Calculated properties

Formula  Symmetry  System  Theory  Remark  Result
matlockite-type BaFI  -  $\mathrm{v_{I}}^{0}$ center, pure-element reservoirs, 24-atom supercell  SevenNet-l3i5+D3(BJ) (machine-learned potential)  -  formation enthalpy 2.40 eV
TiMg$_6$O$_8$  #225  $\mathrm{Ga_{Mg}}$ center, dopant: Ga, 4.17%  r²SCAN  -  unit-cell parameter a 8.423 Å; average bond length at the dopant site (6 nearest neighbors) 2.037 Å; ΔV/V (per-atom volumes) -0.149 %
PtPdGe(11$\bar{2}$0) surface  #156  6.1 Å thick layer  v2-sregTM  -  computed band-gap energy 0.00 eV
Rh$_5$Sr$_2$Ge$_4$  #69  -  r²SCAN  -  N(E) within ~0.4 eV of E$_F$ 0.378 states/eV per atom
WNbHfC$_3$  #156  -  PET-MAD-S 1.6 (machine-learned potential)  -  ΔE$_f$ -0.58 eV/atom
La$_2$H$_2$Cl$_3$I  #156  $\mathrm{La_{i}}^{0}$ center, periodic cell with 32 atoms  r2SCAN+D3(BJ)  doubtful: the cells may differ in a second way, such as a distortion that only some of them made, so their differences needn't come from the stated change  largest displacement magnitude among host-lattice atoms 1.478 Å
Ni$_3$CoGe$_2$Si$_2$  #38  -  r²SCAN  -  unit-cell parameter a 3.225 Å; lattice parameter b 6.302 Å; lattice parameter c 9.461 Å
BaHBrCl  #6  -  optPBE-vdW  -  mean atomic volume 27.5 Å³ per atom